TcAgNa₂F₈ (Cmmm, No. 65); r²SCAN; volume 14.3 A^3/atom